Calculated properties

Cu2Ge (space group P-62m) by DFT (r2SCAN) → E_form 0.12 eV per atom